1. gallium zinc oxide (amorphous, 5 Ga per 1 Zn), O atom (bonded to 2 Ga and 1 Zn; 2.30 Å from the defect) at interstitial H (charge -1; as H on metal; nearest metals Ga at 1.5 Å, Zn at 2.1 Å, Ga at 2.5 Å, Ga at 2.8 Å and Ga at 2.9 Å): DFT-r2SCAN (remark: such values missed their lab check; a learned potential made the glass; usually not the lowest form at this charge) ¹⁷O quadrupole coupling C_Q (eQV_zz/h) 5.17 MHz, η$_{Q}$ 0.80